Calculated properties

Calculations on Np4S3O (space group Pm-3m) with SevenNet-l3i5 (machine-learned potential) (remark: doubtful: the cell and its end members may not have kept one structure) yield an E_mix (ref. NpS and NpO, both Fm-3m) of 164.7 meV atom⁻¹.